Calculated properties

cubic Mn2FeGa in Fm-3m, (110) slab, 8.2 Å thick layer
functional: PBEsol+DMFT
maximum long-time d-shell magnetic moment in the paramagnetic phase: 3.366 Bohr magnetons
max. instantaneous d moment: 3.555 Bohr magnetons

monoclinic In3Al4As5Sb2 in Cm, lead substituting for indium (site 2 of 3), 1 out of 9
functional: DFT (LDA)
theoretical occupied-unoccupied gap: 0.000 eV

monoclinic Cu2Ga4P2SeS3 in C2
functional: r2SCAN+D3(BJ)-ATM
hole conductivity effective mass (directional harmonic mean): 0.384 mₑ
CuGa2PSe2–CuGa2PS2 mixing energy (I-4m2 endmembers as reference): 0.682 meV/atom

tetragonal ZrPd6In in P4/mmm, hafnium substituting for zirconium, 1 out of 4
functional: DFT-r2SCAN
energy of substitution: -0.2 eV

tetragonal MoPd9Ag2 in P4/mmm, copper substituting for palladium (site 1 of 4), 1 out of 18
functional: vdW-DF3-opt1
density of states within about 0.4 eV of the Fermi energy: 0.979 states/eV per atom

trigonal CrV2MoN4 in P3m1, (11-20) slab, 6.8 Å thick layer
functional: PET-OMat-S (machine-learned potential)
surface formation energy: 2.5 J m⁻²

rhombohedral Ca2Pd6Si in R-3m
functional: mBEEF
theoretical Eg: 0.0 eV

orthorhombic Mn2PtNi9 in Cmmm, neutral nitrogen in an interstitial position, relative to the pure elements, supercell of 24 atoms
functional: SevenNet-l3i5 (machine-learned potential)
ΔEf: 0.2 eV

Bi4V2O11 in P-1, neutral O vacancy (site 5 of 6), 34-atom cell
functional: HISS
theoretical largest gap near EF: 3.078 eV
theoretical occupied-unoccupied gap: 3.078 eV
net spin magnetization integrated over the cell: 2 Bohr magnetons
maximum site-projected spin moment: 1.558 Bohr magnetons

rhombohedral KRhF6 in R-3, (11-20) slab, 7.5 Å thick layer
functional: HSE12s
magnetic moment: 0.2 μ_B/atom

tetragonal Mg2NiAu4 in I4/mmm, lithium substituting for nickel, 1 out of 4
functional: DFT-PBEsol
lattice parameter a: 5.501 Å
cell length c: 7.959 Å
average distance from the dopant site to its 12 nearest neighbors: 2.799 Å
per-atom volume change ΔV/V0: 1.040 %

Y5Ir4In in P4/mmm, neutral Ir vacancy (13-fold site), 40-atom cell
functional: r2SCAN+SOC
density of states within about 0.4 eV of the Fermi energy: 0.470 states/eV per atom

Pt2Ni in I41/amd, (001) surface, 22.8 Å film
functional: MS-B86bl
magnetic moment: 0.2 μ_B/atom

rhombohedral TiTa2Ru4Al in R-3m
functional: r2SCAN+SOC
remark: doubtful: it includes the strain energy of another functional's geometry
enthalpy of formation: -0.7 eV atom⁻¹

PdNi in C2/m, (001) surface, 4.3 Å film
functional: DFT-PBEsol
magnetic moment: 0.5 μ_B/atom

Zn4O3S in I-42m
functional: DFT-HSE06
theoretical largest gap near EF: 2.343 eV
theoretical occupied-unoccupied gap: 2.343 eV

rhombohedral PdNi3Ga3Al in R3, neutral gallium-on-palladium antisite defect, supercell of 32 atoms
functional: DFT-HSE06
density of states within about 0.4 eV of the Fermi energy: 0.160 states/eV per atom

Mn7PdN2 in P4/mmm
functional: PBEsol+DMFT
maximum long-time d-shell magnetic moment in the paramagnetic phase: 3.335 Bohr magnetons
max. instantaneous d moment: 3.542 Bohr magnetons

Mo2GaC, slab cut parallel to the (10-10) plane, around 8 Å in thickness
functional: DFT-r2SCAN
density of states within about 0.2 eV of the Fermi energy: 0.752 states/eV per atom

MgCoO3 in R-3
functional: DFT-PBEsol
enthalpy of formation: -1.7 eV atom⁻¹

Cs3H2F in P-3m1, neutral Li interstitial, 24-atom cell, from the pure elements
functional: PET-OMat-S (machine-learned potential)
ΔEf: 0.6 eV

tetragonal dysprosium oxide chloride
functional: DFT-PBEsol
lattice parameter a: 3.861 Å
cell length c: 6.590 Å
ρ: 7.231 g cm⁻³
average nearest-neighbor distance: 2.496 Å
mean Dy–neighbor distance (4 nearest neighbors): 2.236 Å
experiment: a = 3.911 Å (PbFCl type)

triclinic Cs2CuNiAs2 in P1
functional: DFT-r2SCAN
volume: 31 Å³/atom

tetragonal LuCu2Si2 in I4/mmm, (100) slab, 3.9 Å thick layer
functional: DFT-r2SCAN
density of states within about 0.2 eV of the Fermi energy: 0.266 states/eV per atom